Q: What does PBEsol on rescaled r²SCAN geometries give for the C_i–S_Mo defect pair in molybdenum (space group Im-3m) (supercell with 108 lattice sites) (remark: not checked against measurements; the interaction reaches far, so further shells and periodic images may matter)?
A: The Eb of the most stable configuration found (Eb > 0 for attraction) is 0.971 eV.

Task: estimate the RPBE on rescaled r²SCAN geometries result for a pair of carbon and hydrogen interstitials in ruthenium (space group P63/mmc) (supercell of 96 sites, d(C–H) = 4.26 Å, no host neighbors in common, CN(C–Ru) = 6, CN(H–Ru) = 6) (remark: not checked against measurements).
Answer: binding energy Eb (positive values indicate an attractive interaction) 0.015 eV